Simulation summary

formula  space group  functional  result
CuInMg₂  I4/mmm, #139  r2SCAN  resistivity times mean free path along worst axis 11.4 ×10⁻¹⁶ Ω m²
MgRh₄Zr₃  R3̄m, #166  r2SCAN  formation energy -0.82 eV/atom
YAlS3  Ama2  HSE06  calculated least direct gap 3.28 eV; calculated band gap with spin-orbit coupling 3.27 eV
AgAs₃Cu₄O₁₂  C2/c, #15  r2SCAN  hole mass (at 3° from c) 2.7 m_e; hole mass (at 3° from the normal to the bc plane) 17 m_e
LaNa₃Np₂Se₆  C2/m, #12  r2SCAN+rVV10  hole mass (along a) 0.85 m_e; hole mass (along b) 0.87 m_e; hole mass (normal to the ab plane) 11 m_e
As₃Ca₂Cu₄Pd  P4̄m2, #115  r2SCAN  electrons per atom (filled shells, As 4p) 4.4; band centre from the Fermi level (filled shells, As 4p) -3.61 eV
AlNiTi  Amm2, #38  r2SCAN  mean Bader charge (Ti) 1.18 e; mean Bader charge (Ni) -1.95 e; mean Bader charge (Al) 0.77 e
Al₃Au₇Ca₂  P2/m, #10  r2SCAN  mean Bader basin volume (Ca) 14.2 Å³; mean Bader basin volume (Au) 25.2 Å³; mean Bader basin volume (Al) 10.0 Å³
LiInCr4S8  F-43m  HSE06  calculated least direct gap 1.84 eV
AgBr₆CeCs  P3̄1c, #163  r2SCAN+rVV10  band centre from the valence band top (filled shells, Ce 4f) -1.29 eV; electrons per atom (filled shells, Br 4p) 5.4; band centre from the valence band top (filled shells, Br 4p) -1.90 eV
InLa₂Pt₄Si₃  P4̄m2, #115  r2SCAN  electrons per atom (filled shells, La 5d) 2.1; band centre from the Fermi level (filled shells, La 5d) -2.90 eV; electrons per atom (filled shells, La 4f) 0.2; band centre from the Fermi level (filled shells, La 4f) -2.35 eV; electrons per atom (filled shells, Pt 5d) 8.9; band centre from the Fermi level (filled shells, Pt 5d) -3.97 eV
CaGe₃Se₄  Pm, #6  r2SCAN+rVV10 shifted to the HSE06 gap  refractive index at long wavelengths 3.88; electronic permittivity 15.1; refractive index at 589 nm 4.68; birefringence at long wavelengths 0.577; birefringence at 589 nm 0.769; onset of direct absorption at 1 per μm 1.06 eV